Calculated properties

a-InGaZnO4 (low density, 5.53 g/cc), O atom (neighbours Ga at 1.93 Å (which has 4 O), Ga at 1.96 Å (4 O), Ga at 1.97 Å (4 O), Ga at 2.13 Å (5 O); 2.21 Å from the defect) at an O vacancy (charge +2; the missing O was bonded to 2 Ga and 1 Zn; nearest metals Ga at 1.8 Å, Zn at 2.0 Å, Ga at 2.1 Å, Ga at 3.3 Å and Ga at 3.7 Å) / HSE06 on r2SCAN geometries (remark: such values missed their lab check; a learned potential made the glass) / ¹⁷O QCC (C_Q): -1.76 MHz / EFG asymmetry parameter η: 0.88
gamma-Cu9Al4 / rev-vdW-DF2 / formation energy: -0.2 eV/atom; vs experiment: formation enthalpy -294 kJ/mol (298 K)
amorphous In-Ga mixed oxide with a molar In-to-Ga ratio of 3:1, O atom (neighbours In at 2.04 Å (which has 6 O), In at 2.06 Å (5 O), In at 2.07 Å (3 O); 3.63 Å from the defect) at an O vacancy (charge 0; the missing O was bonded to 4 In; nearest metals In at 1.8 Å, In at 2.2 Å, In at 2.3 Å, In at 2.4 Å and Ga at 3.6 Å) / LAK ΔSCF on r2SCAN geometries (remark: not checked against measurements; a learned potential made the glass) / O 1s core-level binding energy shift relative to the O average in the defect-free film: -0.61 eV
amorphous Al2O3 with 7.2 OH per nm², H2 adsorbed on a full inhibitor layer of hexamethyldisilazane (bound by SiMe3(NHSiMe3) + H* → SiC3H9* + SiC3H11N; 2.7 per nm²), 1.11 nm² cell / transition-state theory on HSE06-D3(BJ)//r2SCAN+rVV10 (remark: r2SCAN+rVV10 missed its lab check on layers' densities and losses; one patch of a glass that a learned potential made; the slab has a lower form) / log10 of the molecular desorption rate constant in s⁻¹ at 450 °C: 13.1
amorphous In-Zn oxide (In:Zn = 1:3), Zn atom (with a share of the trapped electrons; neighbours O at 1.99, 2.04 and 2.05 Å; nearest metal Zn at 2.37 Å; 2.03 Å from the defect) at interstitial H (charge -1; as a hydroxyl; nearest metals Zn at 2.0 Å, Zn at 2.2 Å, Zn at 2.6 Å, In at 2.6 Å and Zn at 2.7 Å) / r2SCAN meta-GGA (remark: not checked against measurements; a learned potential made the glass; it may ionize in a larger cell; metals trap two of the electrons, and in HSE06 such forms are almost never as stable as charge +1; without the cell's charged background, about 0.2 eV higher per unit of positive charge; with the core hole its sign may differ) / initial-state zinc 1s core-electron binding energy minus its mean value in the film without defects: 0.61 eV / initial-state contribution to the Zn 1s binding energy shift, referenced to the same atom with no defect present: 0.27 eV
the transition state of the gas-phase silylation TiI4 + SiHCl3 → Ti(SiCl3)I3 + HI, singlet path / ωB97X-D3(BJ) / r_Ti–I (breaking bond): 2.82 Å / MBO of the breaking Ti–I bond: 0.63 / r_H–Si (breaking bond): 2.12 Å / MBO of the breaking H–Si bond: 0.06 / interatomic distance R(Ti-Si) of the incipient bond: 2.62 Å / Mayer bond order between the bond-forming Ti and Si atoms: 0.75
titanium disilicide (TiSi2) (#63), P substituting for Ti in an off-center position / r2SCAN meta-GGA / relaxation volume in a 216-site supercell: 8.2 Å³ / d_min(defect–Si): 2.31 Å / displacement of the P defect atom from its site center: 0.71 Å / Bader net charge of the phosphorus atom forming the defect: -1.53 e
NH2NH on O/Mo(110) at an O precoverage of 10.7 atoms/nm², periodic surface cell of 1.12 square nanometres / rev-vdW-DF2 (remark: the layer has a lower arrangement that the search missed) / adsorbate net charge from Bader charge analysis: -0.31 e / work-function difference between the surface with and without the adsorbate: -0.79 eV / ω_max of the adsorbate (harmonic): 3353 cm^-1
amorphous In2O3 network, reaction In-O + HF → In-F + H-O of one molecule with one In-O bond, at one representative 2.3 Å In–O bond, attacked In coordinated by 7 O, leaving O by 4 In at 99°, 107° and 121° to that bond / PBE0-D3(BJ) on r2SCAN+rVV10 geometries (remark: a learned potential made the glass; the molecule falls apart with no barrier) / theoretical E_g (supercell, Γ, product state): 3.01 eV
beta-silicon nitride, point defect Pt_i, charge +1, spin 1/2, about Ci symmetry, nucleus: Pt with 6 N at 2.40 to 2.67 Å, part of the defect and with the most spin / r2SCAN on HSE06 geometries (remark: transition-metal guests' couplings missed their lab check; much of the isotropic part may be the PAW potential's error; the orbital term is left out, and may be large; in a test radical the isotropic part was over 25% off the all-electron value) / isotropic hyperfine interaction a_iso with platinum-195: -2481 MHz
reaction Ni(acac)2* → Ni(acac)* + acac* on Si-terminated NiSi2(111), acac: acetylacetonate / harmonic transition-state theory on r2SCAN+rVV10//rev-vdW-DF2 (remark: the same calculation in rev-vdW-DF2 missed its lab check on barriers; no saddle, and the path may rise further) / lg(k_fwd/s⁻¹) at 200 °C: 8.4 / lg(k_fwd/s⁻¹) at 300 °C: 8.8 / lg(k_fwd/s⁻¹) at 400 °C: 9.1 / log10 of the site-normalized backward rate constant in s⁻¹ at unit coverages, 300 °C: -2.3 / base-10 logarithm of the reactive sticking coefficient at 300 °C: 0.0
aqueous conversion of [Ru(SO4)(OH)(H2O)4] (octahedral, doublet, ligand bound by 1 sulfuryl O) to [Ru(SO4)(OH)(H2O)3] (octahedral, doublet, ligand bound by 2 sulfuryl O), balanced by liquid water; ligand, in any protonation state: sulfate / ωB97M-V/SMD//B3LYP-D4 with no outer waters (remark: not checked against measurements) / ΔG⦵ at 25 °C: 11.0 kJ/mol
aqueous cleavage of the Si-O bond of Si(OH)3-OH by two HF, extra explicit H2O: 3, etchant: 1 mol/L, preassociated, mechanism: associative / PBE0-D3(BJ)/SMD//B3LYP-D4 (remark: this method missed its lab check) / free energy of the product complex with respect to the isolated reactants at 25 °C: -5.0 kJ/mol
As substituting for Si at the coincidence interface of tetragonal MoSi2(110) with Si-terminated 3C-SiC(111), interfacial solute density of one atom per 0.71 nm², 4:9 surface cells in coincidence at 0.1°, SiC side strained by -2% and -2.3% / r2SCAN meta-GGA (remark: not checked against measurements; an idealized interface, with no sites tried inside the SiC) / segregation energy at the most stable site, relative to a substitutional site in bulk MoSi2 (negative = favorable segregation): -0.82 eV
cyclo[CH2CHCHCHCHCH] adsorbed on Ir(111) / r2SCAN+rVV10//rev-vdW-DF2 (remark: the same calculation in rev-vdW-DF2 missed its lab check) / formation energy (reference species: CH4(g), H2(g)): 4.45 eV
neutral S atom interacting with a neutral Sn atom in vacuum, zero of energy at infinitely separated atoms, lowest electronic state obtained / scalar-relativistic Hartree-Fock (remark: not checked against measurements) / interaction energy at a separation of 0.25 Å: 8477.3 eV / interaction energy at a separation of 0.3 Å: 5665.3 eV / interaction energy at a separation of 0.35 Å: 3901.8 eV / interaction energy at a separation of 0.4 Å: 2738.5 eV / interaction energy at a separation of 0.45 Å: 1981.5 eV / interaction energy at a separation of 0.5 Å: 1474.0 eV